Calculated properties

β-N4Si3, complex of Ge on the Si site and O on the N site, charge 0, spin 1/2, on the N site with 3 Si at a mean 1.73 Å, about Cs symmetry, nucleus: N with 2 Si at 1.72 Å and 1 Ge at 1.84 Å, 1.84 Å from the atom with the most spin
functional: DD-PBE0 on HSE06 geometries
remark: this charge is never the stable one
¹⁴N Fermi contact hyperfine constant: 12.4 MHz
nitrogen-14 anisotropic hyperfine parameter (A∥ − a)/2: 7.76 MHz
quadrupolar coupling constant CQ for nitrogen-14: -1.98 MHz
N↑ − N↓ in the atom's Voronoi cell: 0.134 electrons

GaN, complex of Mg on the Ga site and a Ga vacancy defect, charge -1, spin 3/2, about C1 symmetry, nucleus: N with 2 Ga at 1.89 Å and 1 Mg at 2.01 Å, with the most spin
functional: r2SCAN on HSE06 geometries
remark: in a test radical the isotropic part was over 25% off the all-electron value
¹⁴N Fermi contact hyperfine constant: 19.1 MHz
nitrogen-14 anisotropic hyperfine parameter (A∥ − a)/2: 12.3 MHz

sinoite (N2OSi2), B on the Si site, charge 0, spin 1/2, about C1 symmetry, nucleus: N with 3 Si at 1.71 to 1.75 Å, 2.83 Å from the atom with the most spin
functional: r2SCAN on HSE06 geometries
remark: in a test radical the isotropic part was over 25% off the all-electron value
¹⁴N Fermi contact hyperfine constant: 4.38 MHz
nitrogen-14 anisotropic hyperfine parameter (A∥ − a)/2: 2.19 MHz

AlN, native Al interstitial, charge +2, spin 1/2, about C3v symmetry, nucleus: N with 5 Al at 1.83 to 2.21 Å, 1.83 Å from the atom with the most spin, mean of 3 alike
functional: PBEsol on HSE06 geometries
remark: this charge is never the stable one
¹⁴N Fermi contact hyperfine constant: 17.9 MHz
nitrogen-14 anisotropic hyperfine parameter (A∥ − a)/2: 1.45 MHz
quadrupolar coupling constant CQ for nitrogen-14: -0.10 MHz
N↑ − N↓ in the atom's Voronoi cell: 0.034 electrons